Simulation summary

When Al2AsP (space group P-4m2) is calculated with PET-OMAD-S+D3(BJ) (machine-learned potential), the ΔH$_{mix}$ relative to AlAs (F-43m) and AlP (F-43m) is 4.429 meV atom⁻¹.
When ordered SnS$_{1.5}$Se$_{0.5}$ (space group R-3m) is calculated with PBEsol, the a is 7.475 angstrom and the c lattice constant is 17.85 angstrom.
We ran PBE+D3(BJ) on an ultrathin sheet of VOF (space group Pmmn) (1 layer) and found that its cleavage energy E$_{cl}$ is 0.4 J/m^2.
When the (110) surface of chalcopyrite AgGaS2 (space group I-42d) (6.1 Å film) is calculated with r²SCAN, the conduction band minimum below the vacuum level is 3.8 eV.
We ran PBEsol on a neutral Zn vacancy in ZnSiN$_2$ (space group R3m) (28-atom cell) (remark: doubtful: the moment doesn't fit the electron count, so bands are partly filled on this k-mesh) and found that its total magnetic moment per cell is 0.949 μB and its maximum local spin moment is 0.144 μB.
When a (1 0 0) slab of ordered Mg$_{0.2}$Zn$_{0.8}$S (space group I-4) (12.8 Å film) is calculated with PBEsol, the valence band maximum below the vacuum level is 6.1 eV.
When a (1 0 0) slab of NiCu (space group C2/m) (16.2 Å film) is calculated with revPBE (remark: doubtful: it includes the strain energy of another functional's geometry), the surface energy per unit area is 1.7 J/m^2.
We ran PBEsol on SrBaPbF$_6$ (space group P3m1) (remark: doubtful) and found that its hole effective mass (harmonic mean over directions) is 5.156 mₑ.
We ran PBE on a thin (10-10)-oriented layer of NiZnSn$_2$ (about 7 Å thick, with In for the outermost Sn) and found that its vacuum work function is 3.8 eV.
When ordered Si$_{0.5}$Ge$_{0.5}$ (space group C2/m) is calculated with PBE0@PBE, the computed band-gap energy is 1.7 eV. Experimentally, Si0.5Ge0.5 (alloy, amorphous) has an optical gap of 1.43 eV (film, hydrogenated a-Si,Ge:H, about 50 at.% Ge, magnetron sputtered, Tauc plot).
We ran r²SCAN on a neutral native Ta interstitial in Ba$_2$LaTaO$_6$ (space group Pm) (30-atom cell) (remark: doubtful) and found that its maximum local spin moment is 0.217 μB.
We ran PBEsol on a (0 1 0) slab of NbW$_2$Mo$_2$ (space group Fmm2) (9.0 Å film) and found that its mean NN distance is 2.680 angstrom, its distance between the top and bottom atomic planes of the slab is 6.812 angstrom and its shortest interatomic distance d$_{min}$ is 2.648 angstrom.
When Ge$_2$SnN$_4$ (space group Pm) is calculated with r²SCAN (remark: doubtful), the hole effective mass (harmonic mean over directions) is 3.189 mₑ.
We ran HSE06 on BaPbTi2O6 (space group I4mm) and found that its computed band-gap energy is 3.2 eV.
We ran PBEsol on a thin (11-20)-oriented layer of ordered Cd$_{0.5}$Zn$_{0.5}$S (about 8 Å thick (on the ordered crystal's own axes)) and found that its a is 6.531 angstrom, its b is 6.820 angstrom, its mean NN distance is 2.329 angstrom and its thickness excluding van der Waals radii is 6.557 angstrom.
We ran PBEsol on a Cl atom occupying a Te lattice site (next to 3 Mg and 1 Zn) in ordered Mg$_{0.5}$Zn$_{0.5}$Te (space group P3m1) (1 in 18) (remark: doubtful) and found that its substitution energy is -0.1 eV.
When a (1 1 0) slab of HfTi$_2$N$_3$ (space group I4/mmm) (6.5 Å film) is calculated with PBE, the vacuum work function is 2.5 eV.
When a (0 1 0) slab of TiVO$_4$ (space group Cmmm) (13.2 Å film) is calculated with LDA, the vacuum work function is 5.7 eV.
We ran r2SCAN+D3(BJ) on an ultrathin sheet of SnCuO$_2$ (space group P4mm) (2 layers) and found that its computed band-gap energy is 0.0 eV.
We ran r²SCAN on a neutral Ga vacancy (site 1 of 2) in Sc3Ga2AlN6 (space group Cm) (36-atom cell) and found that its total magnetic moment per cell is 3 μB and its maximum local spin moment is 0.565 μB.
When ZrTa$_3$C$_4$ (space group Pm-3m) is calculated with PBE (remark: doubtful: it includes the strain energy of another functional's geometry), the ΔH$_{mix}$ relative to ZrC (Fm-3m) and TaC (Fm-3m) is -6.304 meV atom⁻¹.
We ran AM05 on a Tl atom occupying a Cd lattice site in Y$_2$CdS$_4$ (space group I4$_1$/amd) (1 in 4) (remark: doubtful: it includes the strain energy of another functional's geometry) and found that its substitution energy is 1.0 eV.
When a neutral In vacancy (site 1 of 2) in In$_2$AlN$_3$ (space group P3m1) (24-atom cell) is calculated with PBEsol, the total magnetic moment per cell is 3 μB and the maximum local spin moment is 0.468 μB.
When a Co atom occupying a Cr lattice site in CrF$_3$ (space group R-3c) (1 in 8) is calculated with PBEsol, the total magnetic moment per cell is 21 μB and the maximum local spin moment is 2.365 μB.
When Zn$_4$S$_3$O (space group P-43m) is calculated with LDA (remark: doubtful: it includes the strain energy of another functional's geometry), the ΔH$_{mix}$ relative to ZnO (F-43m) and ZnS (F-43m) is 73.69 meV atom⁻¹.
We ran PBEsol on SrCaPBr (space group P4/mmm) and found that its a is 4.330 angstrom, its c lattice constant is 5.847 angstrom, its crystal density is 3.615 g/cm³, its mean NN distance is 2.923 angstrom and its shortest interatomic distance d$_{min}$ is 2.923 angstrom.
We ran WC on a P atom occupying a Si lattice site (site 3 of 3) in CSi$_7$ (space group R3) (1 in 28) (remark: doubtful: it includes the strain energy of another functional's geometry) and found that its substitution energy is 0.2 eV.
We ran PBEsol on a Rh atom occupying a Fe lattice site in löllingite (FeAs$_2$) (1 in 8) (remark: doubtful: the moment doesn't fit the electron count, so bands are partly filled on this k-mesh) and found that its total magnetic moment per cell is 0.854 μB and its maximum local spin moment is 0.291 μB.
When a (0 1 0) slab of MgZn$_2$O$_3$ (space group Imm2) (19.4 Å film) is calculated with revPBE, the valence band maximum below the vacuum level is 6.0 eV.
When Ru incorporated on the Ir sublattice (Ru(Ir)) (site 1 of 3) in Co3 Ir3 Mo1 Ti1 (space group Pm) (16.7% Ru) is calculated with r²SCAN, the density of states within about 0.4 eV of the Fermi energy is 0.760 states/eV per atom.
When a sheet of Bi2BrI5 (space group Cm) (1 layer) is calculated with PET-OMAD-S+D3(BJ) (machine-learned potential), the cleavage energy E$_{cl}$ is 0.3 J/m^2.
When a Cu atom occupying a Fe lattice site in FeGa$_3$ (space group P4$_2$/mnm) (12.5% Cu) is calculated with PBE (remark: doubtful: the moment doesn't fit the electron count, so bands are partly filled on this k-mesh), the computed energy of the lowest unoccupied state relative to the highest occupied state is 0.000 eV.